Relaxed structures from a DFT study of Al on La's site next to a vacancy of O in La2O3 (P-3m1); on the O site with 4 La at a mean 2.39 Å

They can include metastable forms, forms that only their symmetry keeps from distorting, and reference structures, such as a clean host or a free molecule. Many lattices were held, and may come from another functional. Learned potentials proposed many of the starting structures, and made any amorphous part.

A supercell with the defect (1 Al, 47 La and 71 O atoms, charge -2, net moment 2 μB), relaxed in HSE06:
119
Lattice="0 13.6321 0 11.8057 -6.816 0 0 -6.816 -12.254" pbc="T T T"
O 0.012 0.07 -12.25
O 4.229 -6.988 -12.16
O 7.923 -6.868 -12.169
O 9.804 -3.455 -12.187
O 2.01 -2.997 -12.196
O 11.486 -0.206 -12.168
O 7.825 -0.005 -12.182
O 3.926 0.13 -12.199
O 5.925 3.381 -12.21
La 11.798 -11.351 -10.8
La 5.922 -7.954 -10.751
La 9.834 -7.953 -10.751
La 3.944 -4.53 -10.793
La 1.977 -1.09 -10.778
La 5.894 -1.117 -10.751
La 9.814 -1.147 -10.753
La 1.976 5.721 -10.804
La 7.866 -4.585 -10.737
La 11.752 -4.516 -10.734
La 7.875 2.23 -10.722
La 3.978 2.295 -10.729
O 1.969 -5.641 -10.168
O 7.922 -9.148 -10.076
O 11.795 -9.082 -10.09
O 9.836 -5.696 -10.059
O 3.961 -2.257 -10.073
O 7.8 -2.324 -10.091
O 1.957 1.266 -10.096
O 0.032 4.54 -10.064
O 3.907 4.545 -10.055
O 5.902 -5.664 -10.041
O 5.906 1.134 -10.04
O 9.841 1.151 -10.044
O 1.968 5.756 -8.356
O 5.92 -7.962 -8.264
O 9.818 -7.966 -8.318
O 7.874 -4.558 -8.27
O 0.007 -4.539 -8.332
O 3.932 -4.533 -8.329
O 11.765 -4.531 -8.285
O 9.818 -1.151 -8.276
O 1.971 -1.082 -8.311
O 5.92 -1.137 -8.3
O 3.959 2.281 -8.271
O 7.872 2.251 -8.25
La 0.005 -2.257 -7.689
La 3.929 -2.254 -7.684
La 7.861 -2.286 -7.653
La 1.955 1.194 -7.668
La 0.04 4.576 -7.679
La 3.895 4.574 -7.664
La 1.97 7.997 -7.684
La 5.888 -5.684 -7.632
La 9.828 -5.72 -7.637
La 5.903 1.113 -7.62
La 9.862 1.131 -7.633
La 7.876 4.529 -7.641
O 1.947 3.518 -6.29
O 11.763 -6.859 -6.205
O 1.968 -3.35 -6.176
O 3.954 -0.033 -6.179
O 7.913 -6.834 -6.117
O 5.877 -3.413 -6.114
O 9.842 -3.435 -6.057
O 7.857 -0.052 -6.095
O 5.898 3.378 -6.075
O 9.895 3.422 -6.119
O 0.006 6.857 -6.148
O 3.907 6.862 -6.149
La 11.709 -4.473 -4.705
La 1.979 -1.108 -4.739
La 4.01 2.309 -4.656
La 9.848 -7.984 -4.622
La 7.915 -4.582 -4.561
La 3.955 -4.517 -4.603
La 5.914 -1.189 -4.627
La 9.839 -1.163 -4.57
La 7.804 2.252 -4.55
La 11.782 2.318 -4.596
La 5.883 5.614 -4.552
La 1.958 5.761 -4.646
O 1.926 1.199 -4.212
O 9.886 -5.758 -3.965
O 3.878 -2.235 -3.957
O 5.862 1.036 -3.992
O 9.843 1.14 -3.956
O 7.894 4.539 -3.964
O 0.073 4.572 -3.987
O 3.834 4.555 -4.015
O 5.897 7.936 -3.961
O 1.961 8.034 -3.966
O 7.87 -2.299 -3.948
O 0.078 -2.218 -3.945
Al 1.912 1.155 -2.351
O 5.953 -1.172 -2.196
O 2.004 -0.677 -2.227
O 3.535 1.985 -2.192
O 9.785 5.639 -2.191
O 1.973 5.761 -2.218
O 0 9.169 -2.157
O 3.934 9.158 -2.172
O 7.867 -4.612 -2.142
O 9.885 -1.108 -2.141
O 7.877 2.195 -2.132
O 5.835 5.711 -2.126
La 5.781 1.145 -1.568
La 3.863 4.406 -1.584
La 0.06 4.508 -1.551
La 7.782 4.487 -1.559
La 9.898 -5.698 -1.537
La 7.931 -2.314 -1.544
La 3.909 -2.137 -1.53
La 9.871 1.155 -1.503
La 1.969 8.005 -1.537
La 5.864 7.965 -1.504
La 0.044 11.517 -1.529
O 1.977 10.481 -0.137
O 9.981 -3.503 -0.035
O 5.76 3.31 -0.048

A supercell with the defect (1 Al, 47 La and 71 O atoms, charge -2), relaxed in HSE06:
119
Lattice="0 13.6321 0 11.8057 -6.816 0 0 -6.816 -12.254" pbc="T T T"
O 7.949 -6.902 -12.169
O 9.833 -3.454 -12.2
O 1.925 -3.004 -12.187
O 11.493 -0.155 -12.168
O 7.836 0.017 -12.16
O 0.02 0.069 -12.225
O 3.935 0.15 -12.2
O 5.945 3.375 -12.193
O 4.226 -7.055 -12.149
La 11.803 -11.36 -10.776
La 3.942 -4.534 -10.808
La 1.964 -1.092 -10.771
La 5.896 -1.121 -10.759
La 9.812 -1.145 -10.758
La 1.981 5.716 -10.798
La 5.923 -7.966 -10.738
La 9.842 -7.942 -10.733
La 7.865 -4.589 -10.746
La 11.763 -4.52 -10.738
La 7.868 2.219 -10.706
La 3.985 2.291 -10.717
O 1.974 -5.648 -10.165
O 7.942 -9.156 -10.059
O 11.78 -9.093 -10.065
O 5.898 -5.676 -10.057
O 9.835 -5.687 -10.063
O 3.948 -2.258 -10.098
O 7.81 -2.331 -10.115
O 1.976 1.262 -10.087
O 0.03 4.539 -10.079
O 5.906 1.126 -10.023
O 9.837 1.159 -10.031
O 3.91 4.54 -10.027
O 1.96 5.749 -8.352
O 9.829 -7.947 -8.296
O 0.008 -4.552 -8.312
O 7.862 -4.566 -8.291
O 3.934 -4.536 -8.345
O 11.783 -4.545 -8.296
O 5.927 -1.158 -8.327
O 1.954 -1.086 -8.312
O 9.813 -1.148 -8.303
O 5.926 -7.966 -8.24
O 7.865 2.247 -8.228
O 3.97 2.285 -8.244
La 11.803 -9.092 -7.677
La 7.874 -2.292 -7.663
La 3.924 -2.249 -7.692
La 1.98 1.184 -7.67
La 0.022 4.56 -7.685
La 3.889 4.588 -7.652
La 1.99 7.989 -7.679
La 5.874 -5.681 -7.639
La 9.825 -5.687 -7.638
La 5.906 1.077 -7.61
La 9.85 1.122 -7.625
La 7.895 4.525 -7.627
O 1.878 3.528 -6.262
O 1.965 -3.355 -6.17
O 3.98 -0.128 -6.23
O 3.871 6.891 -6.186
O 7.955 -6.799 -6.082
O 11.797 -6.8 -6.135
O 5.878 -3.44 -6.102
O 9.844 -3.443 -6.119
O 7.87 -0.098 -6.128
O 11.77 -0.004 -6.11
O 9.909 3.45 -6.131
O 5.913 3.394 -6.039
La 1.98 -1.113 -4.73
La 0.002 2.284 -4.718
La 4.081 2.362 -4.668
La 9.854 -7.938 -4.609
La 7.889 -4.601 -4.58
La 3.943 -4.53 -4.595
La 5.911 -1.228 -4.625
La 9.833 -1.145 -4.588
La 11.77 2.321 -4.59
La 1.893 5.744 -4.634
La 7.772 2.274 -4.512
La 5.888 5.585 -4.517
O 2.045 1.198 -4.198
O 5.87 0.975 -4.022
O 3.79 4.617 -4.042
O 7.94 4.56 -3.961
O 1.95 8.024 -3.966
O 9.906 -5.652 -3.926
O 7.908 -2.325 -3.94
O 11.795 -2.339 -3.941
O 0.061 -2.224 -3.94
O 3.856 -2.241 -3.942
O 9.833 1.136 -3.949
O 5.893 7.934 -3.948
Al 1.999 1.167 -2.341
O 5.942 -1.188 -2.2
O 1.919 -0.667 -2.215
O 0.371 2.018 -2.21
O 9.787 5.654 -2.183
O 1.952 5.754 -2.215
O 0.003 9.153 -2.157
O 3.935 9.161 -2.165
O 7.915 -4.576 -2.145
O 9.886 -1.173 -2.146
O 7.894 2.152 -2.096
O 5.839 5.747 -2.092
La 5.808 1.151 -1.583
La 3.908 4.46 -1.594
La 7.759 4.459 -1.564
La 9.947 -5.72 -1.513
La 7.899 -2.29 -1.523
La 3.878 -2.119 -1.528
La 9.891 1.107 -1.504
La 0.114 4.436 -1.524
La 1.98 8 -1.534
La 5.889 8.002 -1.5
La 0.018 11.484 -1.521
O 10.022 -3.526 -0.098
O 1.973 10.473 -0.131
O 5.755 3.304 -0.045
